Simulation summary

- amorphous SiO2 with 4.1 OH per nm², etch step (*O)SiF3 + NH3(g) → *OH + SiF3(NH2)(g) (NH3 breaking the last Si-O back bond; once the site has reacted with 2 HF), at the Si that starts bonded to F at 1.56, F at 1.57, F at 1.57 and O at 1.60 Å, whose 1.60 Å bond breaks, 1.45 nm² cell: rev-vdW-DF2//r2SCAN+rVV10 (remark: r2SCAN+rVV10 missed its lab check on barriers; a higher saddle may lie on the way; one patch of a glass that a learned potential made; one site of one small amorphous model; the surface is metastable, as it has a lower form) activation energy Ea with respect to the adsorbed reactant state 1.57 eV, transition-state energy relative to the separated reactants 0.65 eV, backward activation energy Ea,b (adsorbed products as reference) 0.69 eV
- Si(110):F (1 F per top Si), etch step (*Si)(*SiF)2SiF + HF(g) → (*Si)(*SiF)SiF2 + *SiHF (HF breaking the Si-Si chain bond), 1.25 nm² cell: rev-vdW-DF2//r2SCAN+rVV10 (remark: r2SCAN+rVV10 missed its lab check on barriers) activation energy Ea with respect to the adsorbed reactant state 1.83 eV, transition-state energy relative to the separated reactants 1.62 eV, energy barrier for the reverse reaction 1.80 eV, overall activation energy (maximum energy increase from any state to any subsequent state) 1.83 eV